formula & space group & system & functional & remark & result & lab value \\
\hline
zinc-blende CdS & F$\bar{4}$3m, No. 216 & - & TPSS & - & reciprocal of the direction-averaged inverse hole effective mass 0.319 mₑ & CdS (wurtzite, zincblende): hole mass = 0.8 m_e (300 K) \\
TaNbCN & P4/mmm & - & GGA-PBEsol & - & formation enthalpy -0.91 eV/atom & - \\
γ-CuI & F-43m & - & PET-OMat-S (machine-learned potential) & doubtful: it includes the strain energy of another functional's geometry & formation enthalpy -0.24 eV/atom & formation enthalpy = -67.8 kJ/mol (298 K) \\
CsPt$_{2}$Se$_{3}$ & R$\bar{3}$m, No. 166 & on the lattice of CsPt2S3 & HSE06@PBE & - & theoretical bandgap 1.54 eV & - \\
CaMnFeP$_{2}$ & I$\bar{4}$m2, No. 119 & +1% biaxial strain in the (001) plane & GGA-PBEsol & - & lattice parameter a 3.861 Å; unit-cell edge length c 9.566 Å; ρ 4.956 g/cc; mean NN distance 2.367 Å; minimum first-shell coordination distance d$_{min}$ of P 2.198 Å; maximum first-shell bond length around phosphorus 2.198 Å & - \\
Al$_{4}$P$_{2}$AsSb & R3m, No. 160 & - & MACE-MPA-0 (machine-learned potential) & without LO-TO splitting & maximum zone-center phonon frequency (no LO-TO splitting) 440 cm⁻¹ & - \\
h-ZrRuP & P$\bar{6}$2m, No. 189 & - & GGA-PBEsol & - & mean atomic volume 14.9 Å^3/atom & - \\
HgClI & P$\bar{4}$m2, No. 115 & +4.5% shear strain between [100] and [001] & PBE+D3(BJ) & - & energy relative to the unstrained structure 0.680 meV/atom; shear component of the stress tensor 0.180 GPa & - \\
Sn$_{4}$SiGe$_{5}$ & Imm2, No. 44 & -1.5% uniaxial strain along [010] & GGA-PBE & - & mean atomic volume 28.2 Å^3/atom & - \\
Sn$_{3}$Si$_{5}$C$_{4}$Ge$_{4}$ & P3m1, No. 156 & at 5 GPa & r²SCAN & - & mean atomic volume 16.9 Å^3/atom & - \\
WReS$_{4}$ & P$\bar{6}$m2, No. 187 & - & PET-OMat-S (machine-learned potential) & doubtful: it includes the strain energy of another functional's geometry & formation enthalpy -0.54 eV/atom & - \\
InGa$_{3}$Sb$_{4}$ & Amm2, No. 38 & - & PET-OMat-S (machine-learned potential) & - & formation enthalpy -0.12 eV/atom & - \\
Si4CGe3 & Amm2 & +1.6% uniaxial strain along [010] & GGA-PBEsol & - & mean atomic volume 18.4 Å^3/atom & - \\
RbNbO3 & P4mm & - & GW (G₀W₀@LDA) & doubtful: the cells may differ in a second way, such as a distortion that only some of them made, so their differences needn't come from the stated change & theoretical bandgap 3.37 eV & - \\
Mg$_{2}$CdZnO$_{4}$ & P3m1, No. 156 & +3.6% biaxial strain in the (11-20) plane & HSE06@PBE & - & theoretical bandgap 1.96 eV & - \\
B$_{4}$NPAs$_{2}$ & Pmm2, No. 25 & at 3 GPa & GFN1-xTB (tight binding) & - & mean atomic volume 13.3 Å^3/atom & - \\